First-principles data

Crystal & Space group & Case & Method & Remark & Result \\
\hline
Mo2S3Se & P3m1 & Sb substituting for S (site 2 of 3), 16.7% Sb & DFT (LDA) & - & calculated energy separation between the highest filled and lowest empty states 0.000 eV \\
As1 Bi1 & R3m, No. 160 & - & DFT-HSE06 & - & calculated energy separation between the highest filled and lowest empty states 0.025 eV \\
Ge5Si3 & P3m1 & neutral Ge vacancy (site 2 of 5), 32-atom cell & DFT-r2SCAN & doubtful: the moment doesn't fit the electron count, so bands are partly filled on this k-mesh & calculated energy separation between the highest filled and lowest empty states 0.000 eV \\
half-Heusler ScNiSb & F-43m & neutral Sc-on-Ni antisite, 24-atom cell & DFT-PBEsol & - & calculated energy separation between the highest filled and lowest empty states 0.000 eV \\
Mo3 Se1 Te7 W1 & P3m1, No. 156 & As-for-Te substitution (AsTe) (site 5 of 7), 1 in 28 & DFT-PBE & doubtful: the moment doesn't fit the electron count, so bands are partly filled on this k-mesh & calculated energy separation between the highest filled and lowest empty states 0.000 eV \\
trigonal Se & P3$_2$21, No. 154 & I at a substitutional site (ISe), 1 in 27 & DFT (LDA) & doubtful: it relaxed to a cell whose proportions differ from the given one's by over 8% & calculated energy separation between the highest filled and lowest empty states 0.000 eV \\
nevskite (BiSe) & P$\bar{3}$m1, No. 164 & Sb-for-Bi substitution (SbBi) (site 2 of 3), 16.7% Sb & DFT-HSE06 & - & calculated energy separation between the highest filled and lowest empty states 0.121 eV \\
Bi1 Sb3 Te6 & P1, No. 1 & - & DFT (LDA) & - & calculated energy separation between the highest filled and lowest empty states 0.026 eV \\
Hf3 Se6 Te2 Zr1 & Pm, No. 6 & neutral Se vacancy defect (VSe) (site 1 of 6), 24-atom cell & DFT-PBE & doubtful: the moment doesn't fit the electron count, so bands are partly filled on this k-mesh & calculated energy separation between the highest filled and lowest empty states 0.000 eV \\
Ge3 Si1 & R3m, No. 160 & Sb-for-Si substitution (SbSi), 1 in 7 & vdW-DF-cx & - & calculated energy separation between the highest filled and lowest empty states 0.000 eV \\
In3GaN4 & P3m1 & neutral In vacancy (site 2 of 3), 32-atom cell & DFT (LDA) & - & calculated energy separation between the highest filled and lowest empty states 0.000 eV \\
SnSi5Ge6 & Pmm2 & P substituting for Ge (site 4 of 4), 1 in 12 & DFT-PBE & - & calculated energy separation between the highest filled and lowest empty states 0.000 eV; calculated widest band gap in the vicinity of the Fermi level 0.201 eV \\
S1 Sb4 Te5 & P1, No. 1 & - & r2SCAN+D4 & - & calculated energy separation between the highest filled and lowest empty states 0.163 eV \\
As2 In3 Sb1 & P3m1, No. 156 & neutral As-on-Sb antisite (AsSb), 24-atom cell & DFT-HSE06 & - & calculated energy separation between the highest filled and lowest empty states 0.119 eV \\
Pd1 Te2 & Pa$\bar{3}$, No. 205 & - & WC & doubtful & calculated energy separation between the highest filled and lowest empty states 0.114 eV \\
Cl1 O3 Rb1 & R3m, No. 160 & neutral Cl vacancy defect (VCl), 35-atom cell & PBE0@PBE & - & calculated energy separation between the highest filled and lowest empty states 4.122 eV; net μ$_{spin}$ per cell 1 Bohr magnetons; largest local magnetic moment (spin contribution) 0.265 Bohr magnetons \\
tetragonal scheelite BiVO$_4$ & - & Cl-for-O substitution (Cl$_{\mathrm{O}}$), 6.25% Cl & PBE0 & - & calculated energy separation between the highest filled and lowest empty states 3.305 eV; net μ$_{spin}$ per cell 1 Bohr magnetons \\
Al1 In1 N6 Y4 & P3m1, No. 156 & C-for-N substitution (CN) (site 3 of 6), 16.7% C & DFT (LDA) & doubtful: the moment doesn't fit the electron count, so bands are partly filled on this k-mesh & calculated energy separation between the highest filled and lowest empty states 0.000 eV \\
As2 Ta1 & C2/m, No. 12 & Ge-for-As substitution (GeAs) (6-fold site), 4.17% Ge & DFT-PBEsol & - & calculated energy separation between the highest filled and lowest empty states 0.000 eV \\
Y2ScInN4 & Pmmm & Si substituting for N (next to 2 In, 2 Sc and 2 Y), 1 in 16 & mBJ & - & calculated energy separation between the highest filled and lowest empty states 0.690 eV \\
As1 In4 Sb3 & P$\bar{4}$3m, No. 215 & - & optB88-vdW & - & calculated energy separation between the highest filled and lowest empty states 0.000 eV \\
Ga2 S1 Se3 Tl2 & P3m1, No. 156 & P-for-Se substitution (PSe) (site 2 of 3), 16.7% P & vdW-DF-C09 & - & calculated energy separation between the highest filled and lowest empty states 0.000 eV \\
InGa3Sb4 & R3m & - & DFT-PBEsol & - & calculated energy separation between the highest filled and lowest empty states 0.000 eV \\
Mg4 O8 Si1 Sn1 & F$\bar{4}$3m, No. 216 & neutral Sn-on-Mg antisite (SnMg), 28-atom cell & B3LYP & - & calculated energy separation between the highest filled and lowest empty states 2.248 eV \\
beta-Li3PO4 & Pmn21 & Mn substituting for Li (site 1 of 2), 8.33% Mn & DFT-HSE06 & - & calculated energy separation between the highest filled and lowest empty states 1.215 eV; net μ$_{spin}$ per cell 4 Bohr magnetons; largest local magnetic moment (spin contribution) 3.596 Bohr magnetons \\
C & - & B at a substitutional site (BC) in a sheet, 1 in 32 & DFT (LDA) & - & calculated energy separation between the highest filled and lowest empty states 0.000 eV \\
Cd2 Se1 Te1 & R3m, No. 160 & - & DFT (LDA) & - & calculated energy separation between the highest filled and lowest empty states 0.022 eV \\
cubic CaTiO$_3$ & Pm$\bar{3}$m, No. 221 & neutral Ti-on-Ca antisite (TiCa), 40-atom cell & PBE0+D3(BJ) & - & calculated energy separation between the highest filled and lowest empty states 2.099 eV; largest local magnetic moment (spin contribution) 1.680 Bohr magnetons \\
Na3BiO4 & Cmmm & N substituting for O (6-fold site), under -0.8% of biaxial strain in the (001) plane (on the ordered crystal's own axes), 12.5% N & HSE06@PBE & - & calculated energy separation between the highest filled and lowest empty states 1.803 eV; net μ$_{spin}$ per cell 1 Bohr magnetons; largest local magnetic moment (spin contribution) 0.281 Bohr magnetons \\
Pb1 Se5 Sn4 & I4/mmm, No. 139 & - & AM05 & - & calculated energy separation between the highest filled and lowest empty states 0.059 eV \\
Ge1 Si9 & R3m, No. 160 & neutral Si vacancy defect (VSi) (site 8 of 9), 30-atom cell & GFN1-xTB (tight binding) & - & calculated energy separation between the highest filled and lowest empty states 0.000 eV \\
Ge3 O8 Ti1 & Cmmm, No. 65 & N-for-O substitution (NO) (site 2 of 3), 1 in 16 & DFT-PBE & - & calculated energy separation between the highest filled and lowest empty states 0.842 eV \\